DFT results

Q: What does DFT-PBEsol give for Rb2InGaS4 (P2/m)?
A: The G_VRH is 23.38 GPa, the Young's modulus (Voigt–Reuss–Hill average) is 60.74 GPa, the ν_H is 0.299, the longitudinal sound velocity v_l (polycrystalline) is 4.362 km/s and the transverse acoustic velocity v_T in polycrystalline form is 2.335 km/s.

Task: estimate the MACE-MPA-0 (machine-learned potential) result for KN4NaTiW (I-4).
Answer: G_VRH 22.01 GPa, Young's modulus (Voigt–Reuss–Hill average) 56.12 GPa, elastic stiffness constant C11 81.19 GPa, elastic stiffness constant C12 18.37 GPa, elastic stiffness constant C13 30.53 GPa and elastic stiffness constant C33 54.63 GPa

Task: estimate the DFT-PBEsol result for ZnZrO3 (R-3).
Answer: G_VRH 38.84 GPa, Young's modulus (Voigt–Reuss–Hill average) 108.1 GPa, elastic stiffness constant C11 289.4 GPa, elastic stiffness constant C12 170.2 GPa and elastic stiffness constant C13 99.69 GPa

Q: What does SevenNet-l3i5 (machine-learned potential) give for IrInO4 (iridium indium oxide) (I4_1md)?
A: The G_VRH is 54.26 GPa, the Young's modulus (Voigt–Reuss–Hill average) is 148.7 GPa, the elastic stiffness constant C11 is 338.3 GPa, the elastic stiffness constant C12 is 53.63 GPa, the elastic stiffness constant C13 is 151.5 GPa and the elastic stiffness constant C33 is 348.9 GPa.

Q: What does PET-OMAD-S (machine-learned potential) give for CdPbSn2Te4 (cadmium lead tin telluride) (P2/m)?
A: The G_VRH is 19.36 GPa, the Young's modulus (Voigt–Reuss–Hill average) is 50.57 GPa, the ν_H is 0.306, the longitudinal sound velocity v_l (polycrystalline) is 3.092 km/s, the transverse acoustic velocity v_T in polycrystalline form is 1.635 km/s and the Debye temperature Θ_D from the average sound velocity is 174.0 K.

Q: What does MACE-MPA-0 (machine-learned potential) give for AlGa2N2Sb (P3m1) (remark: doubtful: the cell is unstable against strain in DFT)?
A: The G_VRH is 23.91 GPa, the Young's modulus (Voigt–Reuss–Hill average) is 62.93 GPa, the elastic stiffness constant C11 is 160.6 GPa, the elastic stiffness constant C12 is 75.07 GPa, the elastic stiffness constant C13 is 10.14 GPa and the elastic stiffness constant C33 is 71.11 GPa.

Task: estimate the SevenNet-0 (machine-learned potential) result for As2Ga2In3Sb3 (R3m).
Answer: G_VRH 14.52 GPa, Young's modulus (Voigt–Reuss–Hill average) 38.88 GPa, elastic stiffness constant C11 58.40 GPa, elastic stiffness constant C12 29.87 GPa, elastic stiffness constant C13 29.91 GPa and elastic stiffness constant C33 67.29 GPa

Task: estimate the PBEsol+D3 result for AgSnSb (silver tin antimonide) (F-43m).
Answer: G_VRH 14.51 GPa, Young's modulus (Voigt–Reuss–Hill average) 40.84 GPa, elastic stiffness constant C11 106.2 GPa, elastic stiffness constant C12 56.92 GPa, elastic stiffness constant C44 10.02 GPa and ν_H 0.407

Task: estimate the PET-OMat-S+D3(BJ) (machine-learned potential) result for MgS2Te4Zn5 (Cm).
Answer: G_VRH 23.34 GPa, Young's modulus (Voigt–Reuss–Hill average) 61.03 GPa, maximum zone-centre phonon frequency ω_max of the modelled cell 333.1 1/cm, formation energy referenced to the Imm2 phases of Zn3STe2 and Mg3STe2 -9.070 meV/atom, ν_H 0.307 and longitudinal sound velocity v_l (polycrystalline) 4.094 km/s

Q: What does PET-MAD-S 1.6 (machine-learned potential) give for LiAgGa2S4 (lithium silver gallium sulfide) (I-42m)?
A: The G_VRH is 22.49 GPa, the Young's modulus (Voigt–Reuss–Hill average) is 59.50 GPa, the elastic stiffness constant C11 is 74.34 GPa, the elastic stiffness constant C12 is 53.41 GPa, the elastic stiffness constant C13 is 42.15 GPa and the elastic stiffness constant C33 is 79.75 GPa.

Task: estimate the PET-OMAD-S (machine-learned potential) result for MoWNi8 (P4/m).
Answer: G_VRH 95.12 GPa, Young's modulus (Voigt–Reuss–Hill average) 251.4 GPa, maximum zone-centre phonon frequency ω_max of the modelled cell 270.2 1/cm, formation energy referenced to the I4/m phases of MoNi4 and WNi4 0.252 meV/atom, ν_H 0.322 and longitudinal sound velocity v_l (polycrystalline) 5.722 km/s

Q: What does DFT-PBEsol give for ScInN2 (scandium indium nitride) (Cm)?
A: The G_VRH is 41.19 GPa, the Young's modulus (Voigt–Reuss–Hill average) is 112.2 GPa, the ν_H is 0.362, the longitudinal sound velocity v_l (polycrystalline) is 5.997 km/s and the transverse acoustic velocity v_T in polycrystalline form is 2.788 km/s.

Task: estimate the PET-OMat-S (machine-learned potential) result for Fe2CoNi5 intermetallic (P2/m).
Answer: G_VRH 89.55 GPa, Young's modulus (Voigt–Reuss–Hill average) 231.1 GPa, maximum zone-centre phonon frequency ω_max of the modelled cell 277.7 1/cm, formation energy referenced to the P2/m phases of Co3Ni5 and Fe3Ni5 -27.41 meV/atom, ν_H 0.290 and longitudinal sound velocity v_l (polycrystalline) 5.888 km/s

Task: estimate the PET-OMat-S (machine-learned potential) result for GeMg2Sb4Si (I-4).
Answer: G_VRH 18.83 GPa, Young's modulus (Voigt–Reuss–Hill average) 48.77 GPa, elastic stiffness constant C11 58.85 GPa, elastic stiffness constant C12 31.75 GPa, elastic stiffness constant C13 31.23 GPa and elastic stiffness constant C33 51.55 GPa

Q: What does DFT (LDA) give for rock-salt barium telluride?
A: The G_VRH is 19.02 GPa, the Young's modulus (Voigt–Reuss–Hill average) is 48.33 GPa, the elastic stiffness constant C11 is 87.54 GPa, the elastic stiffness constant C12 is 8.87 GPa, the elastic stiffness constant C44 is 11.14 GPa and the maximum zone-centre phonon frequency ω_max of the modelled cell is 109.2 1/cm.

Task: estimate the hybrid DFT (HSE06) result for MgNb2Rh3 (P4/mmm).
Answer: G_VRH 52.39 GPa, Young's modulus (Voigt–Reuss–Hill average) 143.1 GPa, elastic stiffness constant C11 211.1 GPa, elastic stiffness constant C12 175.6 GPa, elastic stiffness constant C13 142.9 GPa and elastic stiffness constant C33 260.8 GPa

Q: What does PET-OMat-S (machine-learned potential) give for BaLaNi2As2 (P-3m1)?
A: The G_VRH is 30.43 GPa, the Young's modulus (Voigt–Reuss–Hill average) is 80.24 GPa, the elastic stiffness constant C11 is 122.1 GPa, the elastic stiffness constant C12 is 63.57 GPa, the elastic stiffness constant C13 is 47.96 GPa and the elastic stiffness constant C33 is 104.9 GPa.

Task: estimate the MACE-MPA-0 (machine-learned potential) result for MgScPdCu intermetallic (F-43m).
Answer: G_VRH 31.19 GPa, Young's modulus (Voigt–Reuss–Hill average) 82.41 GPa, elastic stiffness constant C11 101.3 GPa, elastic stiffness constant C12 64.53 GPa, elastic stiffness constant C44 44.42 GPa and ν_H 0.321

Q: What does rVV10 give for BrCl3Zn2 (Fmm2)?
A: The G_VRH is 9.79 GPa, the Young's modulus (Voigt–Reuss–Hill average) is 25.42 GPa, the maximum zone-centre phonon frequency ω_max of the modelled cell is 290.5 1/cm, the formation energy referenced to the P42/nmc phases of ZnCl2 and ZnBr2 is 3.139 meV/atom and the ν_H is 0.298.

Task: estimate the DFT-PBEsol result for AsP3Se2Te2Zr4 (P1).
Answer: G_VRH 73.72 GPa, Young's modulus (Voigt–Reuss–Hill average) 179.9 GPa, maximum zone-centre phonon frequency ω_max of the modelled cell 327.1 1/cm, formation energy referenced to the Imm2 phases of Zr2As2TeSe and Zr2P2TeSe 2.066 meV/atom, ν_H 0.220 and longitudinal sound velocity v_l (polycrystalline) 5.617 km/s

Task: estimate the MACE-MPA-0 (machine-learned potential) result for InKSTe (Cc).
Answer: G_VRH 7.93 GPa, Young's modulus (Voigt–Reuss–Hill average) 20.96 GPa, ν_H 0.322, longitudinal sound velocity v_l (polycrystalline) 2.887 km/s, transverse acoustic velocity v_T in polycrystalline form 1.480 km/s and Debye temperature Θ_D from the average sound velocity 149.5 K

Q: What does MACE-MPA-0 (machine-learned potential) give for LaHf2Al4 intermetallic (I4/mmm)?
A: The G_VRH is 28.09 GPa, the Young's modulus (Voigt–Reuss–Hill average) is 75.81 GPa, the elastic stiffness constant C11 is 142.6 GPa, the elastic stiffness constant C12 is 57.91 GPa, the elastic stiffness constant C13 is 56.15 GPa and the elastic stiffness constant C33 is 129.7 GPa.

Task: estimate the PET-OMAD-S (machine-learned potential) result for Au3PS4 (P-43m).
Answer: G_VRH 12.23 GPa, Young's modulus (Voigt–Reuss–Hill average) 34.92 GPa, elastic stiffness constant C11 92.13 GPa, elastic stiffness constant C12 75.70 GPa, elastic stiffness constant C44 15.96 GPa and ν_H 0.428

Q: What does PET-OMAD-S (machine-learned potential) give for CdGa4SSb4 (R3m)?
A: The G_VRH is 24.34 GPa, the Young's modulus (Voigt–Reuss–Hill average) is 62.68 GPa, the elastic stiffness constant C11 is 87.56 GPa, the elastic stiffness constant C12 is 32.09 GPa, the elastic stiffness constant C13 is 27.17 GPa and the elastic stiffness constant C33 is 94.26 GPa.

Task: estimate the PET-OMat-S (machine-learned potential) result for Mg3Rh2Au intermetallic (Cmmm).
Answer: G_VRH 55.97 GPa, Young's modulus (Voigt–Reuss–Hill average) 142.5 GPa, ν_H 0.273, longitudinal sound velocity v_l (polycrystalline) 4.656 km/s, transverse acoustic velocity v_T in polycrystalline form 2.600 km/s and Debye temperature Θ_D from the average sound velocity 342.7 K

Q: What does SevenNet-0 (machine-learned potential) give for CdMg3SSe2Te (Amm2)?
A: The G_VRH is 16.16 GPa, the Young's modulus (Voigt–Reuss–Hill average) is 43.03 GPa, the ν_H is 0.331, the longitudinal sound velocity v_l (polycrystalline) is 4.156 km/s, the transverse acoustic velocity v_T in polycrystalline form is 2.088 km/s and the Debye temperature Θ_D from the average sound velocity is 229.2 K.

Task: estimate the DFT-PBEsol result for CuF6Ge (P-1).
Answer: G_VRH 26.82 GPa, Young's modulus (Voigt–Reuss–Hill average) 62.41 GPa, largest local magnetic moment (spin contribution) 0.750 μ_B, ν_H 0.163, longitudinal sound velocity v_l (polycrystalline) 3.930 km/s and transverse acoustic velocity v_T in polycrystalline form 2.493 km/s

Q: What does MACE-MPA-0 (machine-learned potential) give for Hf2NbV5S12 (hafnium niobium vanadium sulfide) (P1)?
A: The G_VRH is 28.21 GPa, the Young's modulus (Voigt–Reuss–Hill average) is 70.89 GPa, the maximum zone-centre phonon frequency ω_max of the modelled cell is 388.4 1/cm, the ν_H is 0.256, the longitudinal sound velocity v_l (polycrystalline) is 4.328 km/s and the transverse acoustic velocity v_T in polycrystalline form is 2.477 km/s.

Task: estimate the DFT-PBEsol result for Hf4Ir4Bi3Sb (hafnium iridium bismuth antimonide) (P-43m).
Answer: G_VRH 62.97 GPa, Young's modulus (Voigt–Reuss–Hill average) 166.3 GPa, maximum zone-centre phonon frequency ω_max of the modelled cell 186.5 1/cm, formation energy referenced to the F-43m phases of HfIrSb and HfIrBi 2.346 meV/atom, ν_H 0.320 and longitudinal sound velocity v_l (polycrystalline) 4.064 km/s

Task: estimate the SevenNet-l3i5 (machine-learned potential) result for Ba2GeO4 (Ama2).
Answer: G_VRH 26.63 GPa, Young's modulus (Voigt–Reuss–Hill average) 69.94 GPa, ν_H 0.313, longitudinal sound velocity v_l (polycrystalline) 4.331 km/s, transverse acoustic velocity v_T in polycrystalline form 2.259 km/s and Debye temperature Θ_D from the average sound velocity 283.6 K

Q: What does PET-MAD-S 1.6 (machine-learned potential) give for Li2CuBi (Cmcm)?
A: The G_VRH is 16.02 GPa, the Young's modulus (Voigt–Reuss–Hill average) is 40.70 GPa, the ν_H is 0.270, the longitudinal sound velocity v_l (polycrystalline) is 2.922 km/s, the transverse acoustic velocity v_T in polycrystalline form is 1.639 km/s and the Debye temperature Θ_D from the average sound velocity is 200.3 K.

Q: What does MACE-MPA-0 (machine-learned potential) give for SrLaIr4Ge4 (strontium lanthanum iridium germanide) (Cmmm)?
A: The G_VRH is 58.41 GPa, the Young's modulus (Voigt–Reuss–Hill average) is 146.9 GPa, the ν_H is 0.257, the longitudinal sound velocity v_l (polycrystalline) is 4.013 km/s, the transverse acoustic velocity v_T in polycrystalline form is 2.294 km/s and the Debye temperature Θ_D from the average sound velocity is 283.2 K.